DFT results

According to r²SCAN+rVV10, the InLa<sub>2</sub>Ge<sub>2</sub>(2 1 0) surface in No. 127 has an E<sub>vac</sub> − E<sub>F</sub> of 3.70 eV.
At the DFT (r2SCAN) level, the TaHfN(2 1 0) surface in No. 129 shows an E<sub>vac</sub> − E<sub>F</sub> of 3.48 eV.
According to DFT (r2SCAN), the Mo<sub>4</sub>Ta(2 1 1) surface in No. 87 has an E<sub>vac</sub> − E<sub>F</sub> of 4.55 eV.
According to DFT (r2SCAN), the (210) surface of SrCd in Pm-3m has an E<sub>vac</sub> − E<sub>F</sub> of 2.84 eV.
According to DFT (r2SCAN), the ReTaHf(1 2 1) surface in No. 74 has an E<sub>vac</sub> − E<sub>F</sub> of 4.12 eV.
At the r²SCAN+rVV10 level, the Bi<sub>2</sub>Se(0001) surface in No. 164 shows an E<sub>vac</sub> − E<sub>F</sub> of 4.64 eV.
At the DFT (r2SCAN) level, the (20-1) surface of IrGeAs in P21/c shows an E<sub>vac</sub> − E<sub>F</sub> of 4.75 eV.
According to r²SCAN+rVV10, the In<sub>5</sub>Au<sub>3</sub>Ca<sub>2</sub>(1 0 0) surface in No. 36 has an E<sub>vac</sub> − E<sub>F</sub> of 4.04 eV.
According to DFT (r2SCAN), the (001) surface of La3Ir in Pnma has an E<sub>vac</sub> − E<sub>F</sub> of 2.95 eV.
According to DFT (r2SCAN), the beta-Mn-type Re<sub>2</sub>Mo<sub>3</sub>C(1 0 0) surface has an E<sub>vac</sub> − E<sub>F</sub> of 4.39 eV.
At the DFT (r2SCAN) level, the Co<sub>4</sub>Fe<sub>3</sub>(1 0 7) surface in No. 139 shows an E<sub>vac</sub> − E<sub>F</sub> of 4.90 eV.